{"compound": "intermetallic PtIn5", "space_group": "No. 69", "method": "BLYP", "DOS within ~0.4 eV of EF [states/eV per atom]": 0.265}
{"compound": "intermetallic TaIrNiZn", "space_group": "No. 119", "method": "HSE06", "DOS within ~0.4 eV of EF [states/eV per atom]": 0.161}
{"compound": "Hf3Ir2Au3", "space_group": "P-62m", "system": "Pd substituting for Au, 1 in 9", "method": "r²SCAN+SOC", "remark": "doubtful", "DOS within ~0.4 eV of EF [states/eV per atom]": 0.456}
{"compound": "strontium palladium antimonide (Sr3Pd4Sb4)", "space_group": "No. 47", "system": "neutral missing Sr atom (12-fold site), supercell of 33 atoms", "method": "r²SCAN+SOC", "DOS within ~0.4 eV of EF [states/eV per atom]": 0.355}
{"compound": "zirconium nickel indium selenide (ZrNiInSe3)", "space_group": "No. 63", "system": "neutral missing Ni atom, supercell of 36 atoms", "method": "PBEsol", "DOS within ~0.4 eV of EF [states/eV per atom]": 0.489}
{"compound": "Mn3RhN", "space_group": "P-4m2", "system": "Co substituting for Rh, 1 in 8", "method": "PBEsol", "DOS within ~0.4 eV of EF [states/eV per atom]": 0.785, "total magnetic moment per cell [μ_B]": 0.094, "maximum spin magnetic moment on a single atom [μ_B]": 2.277}
{"compound": "Mg2HfIn", "space_group": "P4/mmm", "system": "neutral In interstitial, 32-atom cell", "method": "r²SCAN+D3(BJ)", "DOS within ~0.4 eV of EF [states/eV per atom]": 0.359}
{"compound": "Sc5Se4", "space_group": "I4/m", "system": "neutral Sc vacancy (4-fold site), 27-atom cell", "method": "TM", "DOS within ~0.4 eV of EF [states/eV per atom]": 0.810}
{"compound": "Mg2RhAl3", "space_group": "P63/mmc", "system": "neutral Al-on-Rh antisite, 36-atom cell", "method": "LDA", "DOS within ~0.4 eV of EF [states/eV per atom]": 0.342}
{"compound": "RhCoZnSn", "space_group": "F-43m", "method": "PBEsol+SOC", "DOS within ~0.4 eV of EF [states/eV per atom]": 0.581, "maximum spin magnetic moment on a single atom [μ_B]": 0.203, "largest orbital moment magnitude on any atom [μ_B]": 0.014}
{"compound": "lanthanum palladium silicide (LaPdSi)", "space_group": "No. 194", "system": "substitutional Sn impurity at the Si site, 1 in every 8 substituted", "method": "HSE06", "DOS within ~0.4 eV of EF [states/eV per atom]": 0.547}
{"compound": "zirconium tantalum germanide (Zr5TaGe4)", "space_group": "No. 83", "method": "AM05", "DOS within ~0.4 eV of EF [states/eV per atom]": 0.639}